Simulation summary

compound; case; functional; remark; result
the reaction H2O* → OH* + H* on Ru(10-15) precovered with 1.2 dmbd per nm²; 1.69 nm² cell, dmbd: 2,3-dimethylbutadiene; r2SCAN+rVV10//rev-vdW-DF2; the same calculation in rev-vdW-DF2 missed its lab check on clean surfaces' barriers; "barrier height from the adsorbed reactant to the transition state 0.50 eV; reverse activation energy relative to the separately adsorbed products 1.53 eV"
elementary step HCOOH* → HCOO* + H* on PF₃-covered Rh(111) with 3.0 preadsorbed PF₃ per nm²; supercell area of 1.01 nm²; r2SCAN+rVV10//rev-vdW-DF2; "the same calculation in rev-vdW-DF2 missed its lab check on clean surfaces' barriers; the slab's lower magnetic state isn't used"; "barrier height from the adsorbed reactant to the transition state 0.44 eV; reverse activation energy relative to the separately adsorbed products 1.19 eV"
elementary step CH₃CH₂OH* → CH₃CH₂O* + H* on N(CH₃)₂-covered Mo(110) with 4.5 preadsorbed N(CH₃)₂ per nm²; supercell area of 1.12 nm²; RPBE//rev-vdW-DF2; "the layer rearranges into a higher form than its reference, and a lower one may exist; the reactant is unbound in this method, so this means little"; barrier height from the adsorbed reactant to the transition state 0.65 eV
the reaction Ni(tmeda)Cl2* → Ni(CH3N(CH2)CH2CH2N(CH3)CH3)Cl2* + H* on Ni/Si-terminated NiSi(111) precovered with 7.8 Ni per nm²; 1.54 nm² cell, tmeda: tetramethylethylenediamine; optB88-vdW//rev-vdW-DF2; "the same calculation in rev-vdW-DF2 missed its lab check on clean surfaces' barriers; an adsorbed state may be short-lived; it may split as it lands"; barrier height from the adsorbed reactant to the transition state 1.15 eV
the reaction AlH3I* → AlH2I* + H* on Al/Cu-terminated η2-CuAl(001) (axes b < c < a); -; RPBE//rev-vdW-DF2; -; barrier height from the adsorbed reactant to the transition state 0.80 eV
reaction Ir(MeCp)(chd)* → Ir(cyclo[CH2CHCHCHCHCH])(MeCp)* + H* on Ir(111) precovered with 5.6 CO per nm²; 1.61 nm² cell, chd: 1,3-cyclohexadiene; RPBE//rev-vdW-DF2; "includes a transfer of charge that depends on the cell, and is probably overstated; the reactant is unbound in this method, so this means little"; barrier height from the adsorbed reactant to the transition state 0.02 eV
C–H scission step C5H5(a) → cyclo[CCHCHCHCH](a) + H(a) on the RuAl(110) slab with Al/Ru termination; -; r2SCAN+rVV10//rev-vdW-DF2; "the same calculation in rev-vdW-DF2 missed its lab check; the slab's lower magnetic state isn't used"; barrier height from the adsorbed reactant to the transition state 0.50 eV
H loss from Si₃H₈* to give SiH₃SiHSiH₃* and H* on the Si-terminated (110) facet of Mo₃Si already carrying 8.9 Si adatoms per nm²; supercell area of 1.35 nm²; optB88-vdW//rev-vdW-DF2; "the same calculation in rev-vdW-DF2 missed its lab check on clean surfaces' barriers; the barrier may be too low, as DFT didn't follow the whole path"; "barrier height from the adsorbed reactant to the transition state 0.45 eV; reverse activation energy relative to the separately adsorbed products 1.36 eV; saddle-point energy with respect to the gaseous reactant -0.26 eV"
the reaction H2O* → OH* + H* on Hf/N-terminated HfN(100); -; optB88-vdW//rev-vdW-DF2; the same calculation in rev-vdW-DF2 missed its lab check; "barrier height from the adsorbed reactant to the transition state 0.39 eV; saddle-point energy with respect to the gaseous reactant -0.43 eV"
the reaction Cu(hfac)(cod)* → Cu(cod)* + hfac* on Al-terminated θ-CuAl2(001) precovered with 3.8 CH3 per nm²; 1.83 nm² cell, cod: 1,5-cyclooctadiene, hfac: hexafluoroacetylacetonate; RPBE//rev-vdW-DF2; "the surface itself rearranges; a bond is so stretched that an adsorbate may be little more than its pieces; an adsorbed state may be short-lived; it may split as it lands; the search may have missed a lower arrangement of the layer"; barrier height from the adsorbed reactant to the transition state 0.07 eV
NH₃* → NH₂* + H* on N-precovered, Si-terminated NbSi₂(101̄2) (5.9 N/nm²); supercell area of 1.53 nm²; RPBE//rev-vdW-DF2; "the surface itself rearranges; the layer rearranges into a lower form than its reference; an adsorbed state may be short-lived; the layer has a lower arrangement that the search missed; counts from the reactant's rearranged layer; the top may be too high, as its layer is in a higher form than the reactant's"; barrier height from the adsorbed reactant to the transition state 1.32 eV
reaction Co(CH₂CHCH₂)(CO)₃* → Co(CO)₃* + CH₂CHCH₂* on Si-terminated CoSi₂(111) precovered with 5.4 CH₃ per nm²; supercell area of 1.49 nm²; RPBE//rev-vdW-DF2; "the surface itself rearranges; the barrier may be far too high, as the path may not begin at the reactant's lowest pose; a lower path may have been missed; the reactant is unbound in this method, so this means little"; barrier height from the adsorbed reactant to the transition state 1.37 eV
reaction Al(iPr-amd)* → Al* + iPr-amd* on Al-terminated Ni2Al3(10-11); iPr-amd: N,N'-diisopropylacetamidinate; r2SCAN+rVV10//rev-vdW-DF2; "the same calculation in rev-vdW-DF2 missed its lab check; DFT didn't follow the whole path"; barrier height from the adsorbed reactant to the transition state 0.95 eV
the reaction SiH3CH3* → SiH2CH3* + H* on Co/Si-terminated CoSi(100) precovered with 1.9 (EtCp) per nm²; 1.56 nm² cell; RPBE//rev-vdW-DF2; it may split as it lands; barrier height from the adsorbed reactant to the transition state 0.18 eV
reaction AlH2(Cp)* → AlH(Cp)* + H* on Al-terminated NiAl(100); -; optB88-vdW//rev-vdW-DF2; "the same calculation in rev-vdW-DF2 missed its lab check; an adsorbate's ring lies on the surface, and has nearly left its metal"; barrier height from the adsorbed reactant to the transition state 0.69 eV